V_O with 2 added H near the a-Al$_2$O$_3$/a-InGaZnO$_4$ interface (a-InGaZnO$_4$ side of interface 2, d = 1.6 Å) was studied in HSE06 hybrid DFT (remark: one site in one model; includes a wider rearrangement of the stack; a lower structure may be missing; the passivant doesn't stay bonded at the defect; a nearby site is lower; a lower state of another sort isn't counted; an unsure charge correction; not checked against measurements), where its passivation reaction energy at the midgap Fermi level of amorphous InGaZnO$_4$, chemical potential set by H$_2$ molecules (negative if exothermic) equals -2.80 eV.

O-deficient site (V_O) with added H close to the a-HfO$_2$/a-In$_3$GaZn$_2$O$_8$ interface (a-HfO$_2$ side of interface 2, d = 0.0 Å) was studied in HSE06 hybrid DFT (remark: one site in one model; includes a wider rearrangement of the stack; a lower structure may be missing; the passivant doesn't stay bonded at the defect; not checked against measurements), where its passivation reaction energy at the midgap Fermi level of amorphous In$_3$GaZn$_2$O$_8$, chemical potential set by H$_2$ molecules (negative if exothermic) equals -1.89 eV.

Sn on Ga's site with added H near the interface of amorphous SiO2 on amorphous InGaZnO4 (model 2) (3.9 Å into the amorphous InGaZnO4 from interface 1) was studied in HSE06 hybrid DFT (remark: one site in one model; not checked against measurements), where its passivation reaction energy at the midgap Fermi level of amorphous InGaZnO$_4$, chemical potential set by H$_2$ molecules (negative if exothermic) equals -1.81 eV.

Within HISS, V_O with 2 added H near the a-HfO$_2$/a-InGa$_3$Zn$_2$O$_8$ interface (a-HfO$_2$ side of interface 1, d = 5.8 Å) (remark: one site in one model; a lower structure may be missing; the passivant doesn't stay bonded at the defect; not checked against measurements) is found to have a passivation reaction energy at the midgap Fermi level of amorphous InGa$_3$Zn$_2$O$_8$, chemical potential set by H$_2$ molecules (negative if exothermic) of -3.95 eV.

a V_In–3H complex near the a-Al$_2$O$_3$/bixbyite In$_2$O$_3$(001) interface (3.7 Å deep in bixbyite-phase In$_2$O$_3$, relative to interface 1) was studied in r2SCAN meta-GGA (remark: one site in one model; not checked against measurements), where its ΔE$_r$ (exothermic if negative) for passivation with H$_2$ molecules as the atom source or sink, at ε$_F$ = midgap of In$_2$O$_3$ (bixbyite) equals -8.02 eV.

an N dangling bond (backed by two Si) with added H near the interface of nitrided SiO2 on Si(110) (0.2 Å deep in Si, measured from interface 2) was studied in r2SCAN meta-GGA (remark: one site in one model; the defect moves or rebonds away from this site; a lower structure may be missing; the same calculation in HSE06 missed its lab check), where its energy change on passivation, with atoms exchanged with H$_2$ molecules and the Fermi level at the centre of the silicon band gap (negative if energy is released) equals -1.01 eV.

a •C≡Si3 center with H added close to the SiO$_2$/4H-SiC{0001} interface of model 3 (0.9 Å into the 4H-SiC from its (000$\bar{1}$) carbon-face interface with SiO$_2$ (interface 2)) was studied in HISS (remark: one site in one model; a lower structure may be missing; the same calculation in HSE06 missed its lab check), where its energy change on passivation with the atomic chemical potential set by H$_2$ molecules and the Fermi level at the center of the 4H-SiC bandgap (negative if energy is released) equals -2.16 eV.

Within HISS, a Ge dangling bond (backed by three Si) with added H near the interface of SiO2 on relaxed Si0.75Ge0.25(001) (0.6 Å into the Si0.75Ge0.25 from interface 2) (remark: one site in one model; a lower structure may be missing; the same calculation in HSE06 missed its lab check) is found to have a passivation reaction energy E$_r$ (products minus reactants) using H$_2$ molecules as the reference, with the Fermi level halfway between the Si$_{0.75}$Ge$_{0.25}$ band edges of -1.10 eV.

Within r2SCAN meta-GGA, Si_In with added H near the a-Al$_2$O$_3$/a-In$_3$GaZn$_2$O$_8$ interface (a-In$_3$GaZn$_2$O$_8$ side of interface 1, d = 2.3 Å) (remark: one site in one model; includes a wider rearrangement of the stack; not checked against measurements) is found to have a passivation reaction energy at the midgap Fermi level of amorphous In$_3$GaZn$_2$O$_8$, chemical potential set by H$_2$ molecules (negative if exothermic) of -1.52 eV.

an As dangling bond (backed by one Al, one Ga and one In) with added H near the interface of Al2O3 on As-terminated In0.5Ga0.5As(001) (0.8 Å into the In0.5Ga0.5As from interface 2, the lower As-terminated (001) face of In0.5Ga0.5As against Al2O3) was studied in HSE06 hybrid DFT (remark: one site in one model; the defect moves or rebonds away from this site; a lower structure may be missing; not checked against measurements), where its passivation reaction energy E$_r$ (products minus reactants) using H$_2$ molecules as the reference, with the Fermi level halfway between the In$_{0.5}$Ga$_{0.5}$As band edges equals -0.05 eV.

Within HISS, an N dangling bond (backed by two Si) with added H near the interface of Si3N4 on Si(001) (0.6 Å into the amorphous Si3N4 from interface 2) (remark: one site in one model; a lower structure may be missing; not checked against measurements) is found to have an energy change on passivation, with atoms exchanged with H$_2$ molecules and the Fermi level at the centre of the silicon band gap (negative if energy is released) of -1.23 eV.